1. BaAuIn2Ge [I4mm], (100) surface, 7.0 Å film: PBEsol E_surf 0.72 J/m^2
2. CuGaOS [P21/c], (001) surface, 8.8 Å film: r2SCAN E_surf 0.73 J/m^2
3. Ge4C [C2/m], (110) surface plane, film thickness 10.8 Å: BEEF-vdW (remark: doubtful: it includes the strain energy of another functional's geometry) E_surf 0.80 J/m^2
4. CaHg2 [P6/mmm], (11-20) surface plane, film thickness 12.2 Å: r²SCAN+D3(BJ)-ATM+SOC E_surf 1.03 J/m^2
5. VMoAs4 [Cm], (010) surface, 6.5 Å film: LDA (remark: doubtful: it includes the strain energy of another functional's geometry) E_surf 1.78 J/m^2
6. Sr2NiO3Cl [P4/nmm], (100) surface plane, film thickness 9.5 Å: r2SCAN E_surf 0.93 J/m^2
7. CoNi5Cu4 [P4/mmm], (110) surface plane, film thickness 5.2 Å: EAM (force field) E_surf 1.73 J/m^2
8. TiAuAl [F-43m], (110) surface, 6.4 Å film: r²SCAN+SOC (remark: doubtful: it includes the strain energy of another functional's geometry) E_surf 1.97 J/m^2
9. PtPd6Au2 [C2/m], (100) surface plane, film thickness 16.7 Å: HSE06 (remark: doubtful: it includes the strain energy of another functional's geometry) E_surf 1.44 J/m^2
10. Ag2Al [Cm], (010) surface plane, film thickness 4.4 Å: LDA (remark: doubtful: it includes the strain energy of another functional's geometry) E_surf 1.54 J/m^2
11. RbMgBi [P4/nmm], (100) surface, 9.9 Å film: PBEsol E_surf 0.39 J/m^2
12. MgPdGa [P-62m], (10-10) surface plane, film thickness 21.3 Å: LDA (remark: doubtful: it includes the strain energy of another functional's geometry) E_surf 1.27 J/m^2
13. Ga3N2P [P3m1], (11-20) surface, 6.8 Å film: LDA (remark: doubtful: it includes the strain energy of another functional's geometry) E_surf 0.92 J/m^2
14. Ba2IrO4 [I4/mmm], (001) surface plane, film thickness 19.8 Å: r2SCAN E_surf 0.49 J/m^2
15. NiCu6 [C2/m], (001) surface plane, film thickness 22.5 Å: MEAM (force field) E_surf 1.44 J/m^2
16. RuRh2Co2Al5 [Cm], (010) surface plane, film thickness 8.2 Å: GAM (remark: doubtful: it includes the strain energy of another functional's geometry) E_surf 2.67 J/m^2
17. Zr2IrZn [P21/m], (010) surface, 4.3 Å film: MACE-MPA-0 (machine-learned potential) E_surf 1.54 J/m^2
18. Sc2ZrCoCu2Al3 [Amm2], (010) surface, 17.0 Å film: PET-OMat-S (machine-learned potential) E_surf 1.41 J/m^2
19. CaIrSn [P-62m], (10-10) surface plane, film thickness 18.6 Å: HSE06 (remark: doubtful: it includes the strain energy of another functional's geometry) E_surf 1.14 J/m^2
20. TiMo4 [R-3m], (10-11) surface plane, film thickness 11.0 Å: PET-OMat-S (machine-learned potential) E_surf 3.08 J/m^2
21. SrCa5S6 [C2/m], (010) surface, 18.1 Å film: PET-MAD-S 1.6+D3(BJ) (machine-learned potential) E_surf 1.23 J/m^2
22. magnesium titanium trioxide [P-1], (100) surface plane, film thickness 10.0 Å: SevenNet-l3i5 (machine-learned potential) E_surf 0.74 J/m^2
23. WAu [Pm-3m], (110) surface plane, film thickness 18.1 Å: MACE-MPA-0 (machine-learned potential) E_surf -0.66 J/m^2
24. La6C2N [C2/m], (010) surface plane, film thickness 5.5 Å: HSE06 (remark: doubtful: it includes the strain energy of another functional's geometry) E_surf 0.87 J/m^2